Q: What does optB88-vdW//rev-vdW-DF2 give for the C(CH₂CH₃)(O)CCCCH ring adsorbed on Ru(101̄5) (remark: the same calculation in rev-vdW-DF2 missed its lab check)?
A: The E_f [CH₄(g)/H₂O(g)/H₂(g) reference] is 6.70 eV.